Calculated properties

Formula, Case, Theory, Remark, Result
"surface of dried amorphous SiO2, with exposed Si atoms under strain and 1.4 free OH per square nanometre", "O atom (bonded to C, and to Si of the surface) of intact adsorbed benzaldehyde, θ = 0.69 nm⁻²", HSE06 ΔSCF on r2SCAN+rVV10 geometries, "its lab check passed, but had no case like this; one small patch, and a learned potential made the glass; the surface is metastable, as it has a lower form; at best metastable, as a reacted form is lower", O 1s XPS binding energy referred to the vacuum level of the surface before adsorption and calibrated to a single measured peak 539.36 eV; O 1s core-level shift with respect to the substrate line 1.20 eV
HCl adsorbed on Ni/Si-terminated NiSi(111) precovered with 10.4 O per nm², 1.16 nm² cell, rev-vdW-DF2, the surface itself rearranges; the layer rearranges into a lower form than its reference; the layer has a lower arrangement that the search missed; the search may have missed a lower arrangement of the layer; may include a further rebuilding of the surface, Bader charge on the adsorbate (net) 0.05 e; Δφ on adsorption -0.11 eV; maximum harmonic vibrational wavenumber of the adsorbate 2286 cm⁻¹